DFT results

HSE06+BSE predicts that K2AuLiTe2 (space group C2/m) has a median optical transition energy E_med of 4.349 eV. DFT-r2SCAN predicts that hexagonal Hf6PtAl2 (space group P-62m, No. 189) (uniaxial strain ∥ [1-100]: +1.6%) has a mean lateral strain ε_lat of -0.476 %. PBEsol+DMFT gives Rh2Al3 (space group I4/mmm) a max. long-lived d moment (PM state) of 0.086 μB, a max. instantaneous d moment of 1.119 μB and a QP mass enhancement of 1.095. DFT-HSE06 gives tetragonal HgSnBi (space group I4mm, No. 107) (remark: doubtful) an average Fermi velocity of 12.26 10⁵ m/s. PET-OMat-S (machine-learned potential) gives FeCo2Pt4Ni (space group P2/m) (remark: without LO-TO splitting) a highest optical phonon frequency at Γ of 257 cm-1. r2SCAN+SOC predicts that PdRu8 (space group I4/mmm) has a ΔH_f of 0.13 eV per atom. DFT-r2SCAN gives PdCu2Ag (space group P4/mmm) an electronic density of states near the Fermi level (within about 0.2 eV) of 0.268 states/eV per atom, an average Fermi velocity of 8.772 10⁵ m/s, an arithmetic mean of the Voigt and Reuss shear moduli of 44.88 GPa, an E_Hill of 122.5 GPa, a C11 of 209.3 GPa and a C12 of 106.4 GPa. N12 gives orthorhombic Rb2MgPo2 (space group Ibam, No. 72) a CBM effective mass of 0.17 mₑ. PET-OMat-S (machine-learned potential) gives tetragonal MoCo4Al5 (space group P4/mmm, No. 123) a C44 of 131.7 GPa, an isotropic Poisson ratio (VRH) of 0.284, a longitudinal sound velocity v_l (polycrystalline) of 6.887 km s⁻¹, a S-wave velocity of the polycrystalline material of 3.784 km s⁻¹ and a Debye temperature from elastic constants of 543.7 K. BEEF-vdW predicts that VMoB (space group Cmcm) (on the lattice of TaMoB) has an electronic density of states near the Fermi level (within about 0.2 eV) of 0.507 states/eV per atom. SevenNet-l3i5 (machine-learned potential) gives rhombohedral Pb2SnHg2Te5 (space group R3m, No. 160) (remark: without LO-TO splitting) a highest optical phonon frequency at Γ of 115 cm-1. TASK predicts that Hf3VS8 (space group R-3m) has a calculated band gap of 0.00 eV.